Crystal, Symmetry, Method, Result
MnInCr4S8, F-43m, r2SCAN, avg. Bader vol. (Mn) 14.3 Å3; avg. Bader vol. (In) 19.1 Å3; avg. Bader vol. (Cr) 9.9 Å3; avg. Bader vol. (S) 24.1 Å3
monoclinic HfSe3, P21/m, r2SCAN+rVV10, avg. Bader vol. (Hf) 12.9 Å3; avg. Bader vol. (Se) 27.2 Å3